| Compound | Space group | Case | Functional | Remark | Interatomic distance of the most elongated Cd-Te neighbor pair at 47.5% strain in tension [angstrom] |
|---|---|---|---|---|---|
| cadmium(II) telluride | F-43m, cubic | tensile axis ∥ [100], all other σ$_{ij}$ = 0 | r²SCAN | past the first instability in r2SCAN | 3.136 |